First-principles data

trigonal GaBNP (No. 156) (-1.2% biaxial strain parallel to (0001)) was studied in LAK, where its volume per atom equals 12 Å3/atom.